DFT results

Task: estimate the DFT (r2SCAN) result for the (110) face of Cs2PtH3F3 in Fmm2 (9.3 Å thick layer).
Answer: surface energy γ 0.18 J/m2

Task: estimate the SevenNet-0+D3(BJ) (machine-learned potential) result for a neutral vacant oxygen site (next to 4 Mg and 2 Zn) in ordered Mg0.75Zn0.25O in Pm-3m (relative to the pure elements, supercell of 32 atoms).
Answer: defect formation energy 6.29 eV

Q: What does DFT (PBE) give for InGaAlAs3 in Cm?
A: The hole effective mass (harmonic mean over directions) is 0.066 m₀, the G_VRH is 34.32 GPa and the modulus of elasticity (Hill average) is 86.11 GPa.

Task: estimate the DFT (PBEsol) result for the (010) face of CaBAs in C2/m (3.6 Å thick layer) (remark: doubtful).
Answer: electronic DOS in a window of about ±0.2 eV centered on the Fermi energy 0.849 states/eV per atom

Q: What does GLLB-SC give for Zr3Ge3N8 in R3?
A: The theoretical largest gap near EF is 3.826 eV and the theoretical gap between the highest occupied and lowest unoccupied levels is 3.826 eV.

Q: What does DFT (r2SCAN) give for trirutile Fe2TeO6 (remark: not the ground state)?
A: The electronic DOS in a window of about ±0.4 eV centered on the Fermi energy is 0.286 states/eV per atom, the spin polarization around the Fermi energy is 23.13 % and the largest local spin magnetic moment μ_spin is 3.616 Bohr magnetons.
As measured, it has an ordered moment of 4.19 μB (for Fe, 4.2 K).

Q: What does DFT (PBEsol) give for a nickel-on-cobalt substitution in Co2HfSi2 in I4/mmm (1/10 substitution)?
A: The electronic DOS in a window of about ±0.4 eV centered on the Fermi energy is 0.568 states/eV per atom.

Task: estimate the DFT (PBEsol) result for a lithium-on-chromium substitution in CrMn2Te3 in P-1 (1/4 substitution).
Answer: electronic DOS in a window of about ±0.4 eV centered on the Fermi energy 0.559 states/eV per atom, spin polarization around the Fermi energy -29.34 %, total spin moment per cell 6.746 Bohr magnetons and largest local spin magnetic moment μ_spin 3.805 Bohr magnetons